Computed values

Within DFT-r2SCAN, Cr₂P₃ (#12) (no spin) is found to have a calculated band gap of 0.00 eV.
Within r2SCAN+U+rVV10, Li₄Mn₃Cl₁₀ (#12) is found to have a shear modulus of 17 GPa and a Young's modulus of 42 GPa.